Calculated properties

HCOOH* → HCOO* + H* on acac-precovered Mo(110) (2.3 acac/nm²), 1.75 nm² cell, acac: acetylacetonate; r²SCAN+rVV10//rev-vdW-DF2 (remark: the same calculation in rev-vdW-DF2 missed its lab check on clean surfaces' barriers; the layer has a lower arrangement that the search missed; the clean surface's cell may differ in width); transition-state destabilization relative to the clean surface, both energies referenced to the gas (positive = less stable): 0.06 eV
the reaction Si3H8* → SiH3SiHSiH3* + H* on Si-terminated TaSi2(10-12) precovered with 3.9 N(CH3)2 per nm², 1.53 nm² cell; optB88-vdW//rev-vdW-DF2 (remark: the same calculation in rev-vdW-DF2 missed its lab check on clean surfaces' barriers; the saddle has no imaginary mode on a rigid slab; the layer rearranges into a higher form than its reference, and a lower one may exist; the saddle is mainly another motion than the bond's breaking; it binds differently on the clean surface); transition-state destabilization relative to the clean surface, both energies referenced to the gas (positive = less stable): 1.24 eV
decomposition of Rh(CH2CHCH2)(CO)2* to Rh(CO)2* + CH2CHCH2* on the (110) face of RhAl terminated by both aluminum and rhodium and carrying 15.8 Al adatoms per square nanometer, 1.01 nm² surface supercell; r²SCAN+rVV10//rev-vdW-DF2 (remark: the same calculation in rev-vdW-DF2 missed its lab check on clean surfaces' barriers; the surface itself rearranges; DFT didn't follow the whole path; the saddle is mainly another motion than the bond's breaking; it binds differently on the clean surface); transition-state destabilization relative to the clean surface, both energies referenced to the gas (positive = less stable): 1.01 eV
reaction Pt(PF3)* → Pt* + PF3* on Si-terminated PtSi(011) (axes b < a < c) precovered with 12.7 Pt per nm², 1.58 nm² surface supercell; optB88-vdW//rev-vdW-DF2 (remark: the same calculation in rev-vdW-DF2 missed its lab check on clean surfaces' barriers; the layer has a lower arrangement that the search missed; the barrier may be far too high, as the path may not begin at the reactant's lowest pose; the surface itself rearranges; counts from the reactant's rearranged layer; the top may be too high, as its layer is in a higher form than the reactant's; the layer is metastable; only an estimate, as no saddle converged); transition-state destabilization relative to the clean surface, both energies referenced to the gas (positive = less stable): -1.04 eV
reaction Ir(EtCp)(cod)* → Ir(EtCp)* + cod* on Ir(111) precovered with 0.6 (EtCp) per nm², 1.61 nm² cell, cod: 1,5-cyclooctadiene; r²SCAN+rVV10//rev-vdW-DF2 (remark: the same calculation in rev-vdW-DF2 missed its lab check on clean surfaces' barriers; a lower path, on which other bonds change too, may exist; DFT didn't follow the whole path; it binds differently on the clean surface; the clean surface's value is doubtful); transition-state destabilization relative to the clean surface, both energies referenced to the gas (positive = less stable): 0.49 eV
reaction of adsorbed RuF5 with adsorbed H to give adsorbed RuF4 and adsorbed HF on Ru(0001) pre-covered with 11.8 H atoms per nm², 1.02 nm² surface supercell; RPBE//rev-vdW-DF2 (remark: only an estimate, as no saddle converged; the clean surface's value is doubtful); transition-state destabilization relative to the clean surface, both energies referenced to the gas (positive = less stable): 1.83 eV
HCOOH* → CHOH* + O* on acac-precovered Rh(111) (1.3 acac/nm²), 1.57 nm² cell, acac: acetylacetonate; r²SCAN+rVV10//rev-vdW-DF2 (remark: the same calculation in rev-vdW-DF2 missed its lab check on clean surfaces' barriers; the barrier may be too high, as the path starts above the reactants' lowest state; the slab's lower magnetic state isn't used; the clean surface's value is doubtful; the clean surface's cell may differ in width); transition-state destabilization relative to the clean surface, both energies referenced to the gas (positive = less stable): -0.09 eV
reaction Al(C2H5)3* → Al(C2H5)2* + C2H5* on Al-terminated RuAl(100) precovered with 1.9 dmbd per nm², 1.61 nm² cell, dmbd: 2,3-dimethylbutadiene; r²SCAN+rVV10//rev-vdW-DF2 (remark: the same calculation in rev-vdW-DF2 missed its lab check on clean surfaces' barriers; the layer rearranges into a higher form than its reference, and a lower one may exist; the clean surface's cell may differ in width); transition-state destabilization relative to the clean surface, both energies referenced to the gas (positive = less stable): 1.45 eV